{"formula": "amorphous InGaZnO4 surface with 6.9 OH groups per nm²", "case": "band of the antisymmetric Si-Cl stretch of Cl bonded to Si (3 modes per cell) at the reacting site after the step O-H* + Si2Cl6 → O-Si(SiCl3)Cl2* + HCl (SiCl3 = trichlorosilyl), cell area 1.2 nm²", "xc": "PBEsol", "remark": "such values missed their lab check in r2SCAN+rVV10; one small patch, and a learned potential made the glass; the product may have lower forms", "harmonic wavenumber (intensity-weighted mean) [cm-1]": 552}
{"formula": "A-La2O3", "case": "complex formed by H in an interstitial position and La-site Ge, charge +2, C1 symmetry, local vibrational mode: the highest of 3 found about its light atoms, mainly a stretch of O-H", "xc": "RPBE at r²SCAN's lattice", "remark": "rough, as the stretch pulls hard on its neighbours", "harmonic wavenumber [cm-1]": 3376}
{"formula": "beta-Ga2O3", "case": "complex formed by Ga-site Si and Ga-site Al, charge +1, at a 6-fold site of Ga and a 4-fold site of Ga, Cs symmetry, local vibrational mode: the 3rd highest of 4", "xc": "RPBE at r²SCAN's lattice", "remark": "its lab check passed, but had no case like this", "harmonic wavenumber [cm-1]": 848}
{"formula": "low-cristobalite SiO2(101) (single-silanol coverage: 4.9 nm⁻²)", "case": "gain peak (mostly the antisymmetric deformation of CH3 bonded to Hf) in the infrared difference spectrum (after less before, reacting groups only, field normal to the surface, 20 cm-1 line width) of the step O-H* + HfCp2Me2 → O-Hf(C5H5)2Me* + CH4, cell area 1.6 nm²", "xc": "r²SCAN+rVV10", "remark": "such values missed their lab check in r2SCAN+rVV10; the product may have lower forms", "harmonic wavenumber [cm-1]": 1454}
{"formula": "hydroxylated m-HfO2(-111) with 2.3 terminal and 2.3 bridging OH groups per nm²", "case": "band of the O-H stretch of hydrogen-bonded OH bonded to two Hf (the higher in wavenumber of 2 such; one mode per cell) at the reacting site after the step O-H* + O-Hf(OH)3* → (O)2Hf(OH)2* + H2O (earlier: HfCl4 binds at O-H and loses Cl as HCl, then H2O replaces the grafted group's Cl with OH, releasing HCl (three times)), cell area 1.3 nm²", "xc": "rev-vdW-DF2", "remark": "such values missed their lab check in r2SCAN+rVV10; the product may have lower forms", "harmonic wavenumber [cm-1]": 3502}
{"formula": "bare Rh(111)", "case": "band of the symmetric Rh-N stretch of N bonded to two C and two Rh (mixed with the motion of the slab's own bonds; one mode per cell) at the reacting site after the step SiMe3(NMe2) → SiMe3* + NMe2*, 1.0 nm² cell", "xc": "rev-vdW-DF2", "remark": "such values missed their lab check in r2SCAN+rVV10; the product may have lower forms", "harmonic wavenumber [cm-1]": 305}
{"formula": "bare Mo(110)", "case": "band of the bend of SiH bonded to three Mo (the higher in wavenumber of 2 such; one mode per cell) at the reacting site before the step Cl* + SiH3* → SiH3Cl (earlier: SiH3Cl dissociates at its bond to Cl), 1.1 nm² cell", "xc": "r²SCAN+rVV10", "remark": "such values missed their lab check in r2SCAN+rVV10", "harmonic wavenumber [cm-1]": 656, "harmonic wavenumber with D in place of H [cm-1]": 482}
{"formula": "GaAs(110), with one OH on each top Ga and one H on each top As", "case": "band of the symmetric C-H stretch of CH3 bonded to Si (3 modes per cell) at the reacting site after the step O-H* + SiMe3(NMe2) → O-SiMe3* + HNMe2, 1.4 nm² cell", "xc": "r²SCAN+rVV10", "remark": "the product may have lower forms", "harmonic wavenumber (intensity-weighted mean) [cm-1]": 2993, "anharmonic wavenumber (Morse estimate) [cm-1]": 2865, "harmonic wavenumber with D in place of H [cm-1]": 2150}